Computed values

## BaCaZr2O6 [Imm2]
rigid-ion Morse (force field) results
relative energy E$_{rel}$ (reference: Amm2 structure): -19.18 meV atom⁻¹

## Sr$_{2}$ZrSnO$_{6}$ (strontium zirconium tin oxide) [No. 123]
GGA-PBEsol results
remark: doubtful: it includes the strain energy of another functional's geometry
relative energy E$_{rel}$ (reference: Amm2 structure): 0.02 meV atom⁻¹

## ordered SnZr$_{0.5}$Ti$_{0.5}$O$_{3}$ [No. 99]
PW91 results
remark: doubtful: it includes the strain energy of another functional's geometry
relative energy E$_{rel}$ (reference: Amm2 structure): -7.44 meV atom⁻¹

## cubic RbTaO$_{3}$
LDA results
relative energy E$_{rel}$ (reference: Amm2 structure): -0.07 meV atom⁻¹

## cubic PbZrO$_{3}$ [No. 221]
GGA-PBEsol results
remark: doubtful: it includes the strain energy of another functional's geometry
relative energy E$_{rel}$ (reference: Amm2 structure): 45.26 meV atom⁻¹

## tetragonal BaTiO3 [P4mm]
r²SCAN results
relative energy E$_{rel}$ (reference: Amm2 structure): 1.19 meV atom⁻¹

## B2 CoFe
r²SCAN results
remark: doubtful: it includes the strain energy of another functional's geometry
relative energy E$_{rel}$ (reference: Amm2 structure): -94.22 meV atom⁻¹

## ordered SrZr$_{0.5}$Ti$_{0.5}$O$_{3}$ [No. 99]
AM05+U results
relative energy E$_{rel}$ (reference: Amm2 structure): -0.73 meV atom⁻¹

## NaLaZr2O6 [Fm-3m]
GGA-PBEsol results
remark: doubtful: it includes the strain energy of another functional's geometry
relative energy E$_{rel}$ (reference: Amm2 structure): 105.1 meV atom⁻¹

## ordered Si$_{0.5}$Sn$_{0.5}$ [No. 225]
GGA-PBE results
remark: doubtful
relative energy E$_{rel}$ (reference: Amm2 structure): 3.14 meV atom⁻¹

## K2TaNbO6 [Fm-3m]
LAK results
remark: doubtful: it includes the strain energy of another functional's geometry
relative energy E$_{rel}$ (reference: Amm2 structure): 3.08 meV atom⁻¹

## Ba$_{2}$BiTaO$_{6}$ (barium bismuth tantalum oxide) [No. 148]
LDA results
remark: doubtful: it includes the strain energy of another functional's geometry
relative energy E$_{rel}$ (reference: Amm2 structure): -150.0 meV atom⁻¹

## ordered SrHf$_{0.5}$Ti$_{0.5}$O$_{3}$ [No. 38], relaxed from the Cm phase
PBEsol+U results
remark: doubtful: it includes the strain energy of another functional's geometry
relative energy E$_{rel}$ (reference: Amm2 structure): -0.03 meV atom⁻¹

## ordered Ba$_{0.5}$Sr$_{0.5}$ZrO$_{3}$ [No. 38], relaxed from the Cm phase
rigid-ion Morse (force field) results
relative energy E$_{rel}$ (reference: Amm2 structure): 0.00 meV atom⁻¹

## ordered PbS$_{0.5}$Se$_{0.5}$ [No. 123]
PET-MAD-S 1.6 (machine-learned potential) results
remark: doubtful: it includes the strain energy of another functional's geometry
relative energy E$_{rel}$ (reference: Amm2 structure): -35.28 meV atom⁻¹